Simulation summary

Crystal & Space group & System & experiment & Functional & Remark & Result \\
\hline
Ruddlesden–Popper Li2SrNb2O7 & No. 63 & - & - & PBEsol & - & hole effective mass (harmonic mean over directions) 2.451 m0 \\
Nb2ZrSiO8 & No. 25 & constrained to the Nb2ZrTiO8 lattice & - & PBE & doubtful & near-Fermi-level density of states (DOS, window half-width ≈ 0.4 eV) 0.451 states/eV per atom \\
CdHg2Zn3Se6 & Cm & - & - & LAK & doubtful: it includes the strain energy of another functional's geometry & enthalpy of formation -0.56 eV per atom \\
Ti3CN2 & No. 164 & - & - & PBEsol & - & V/N 9.5 Å^3/atom \\
1T-NbSe2 & P-3m1 & - & a = 3.53, c = 6.29 Å (CdI2 type, listed with 1050 C); NbSe2 (P63/mmc): density 6.28 g/cm³ & rVV10 & - & ρ_calc 6.129 g/cm³; average nearest-neighbour interatomic distance 2.641 angstrom; a-axis lattice constant 3.524 angstrom; cell length c 6.318 angstrom; mean distance d_avg of the 6 nearest atoms from the Nb site 2.641 angstrom \\
tantalum disulfide & - & nanosheet, ε_biax = +4% in plane & - & PBE & - & average nearest-neighbour interatomic distance 2.519 angstrom; thickness excluding van der Waals radii 3.048 angstrom; shortest Ta nearest-neighbour distance 2.519 angstrom; first-shell Ta bond distance (max.) 2.519 angstrom \\
Ga4TeSe3 & No. 156 & - & - & r²SCAN+D3(BJ) & - & enthalpy of formation -0.59 eV per atom \\
TaW2CuAl7 & No. 8 & - & - & PET-OMAD-S (machine-learned potential) & - & V/N 14.8 Å^3/atom \\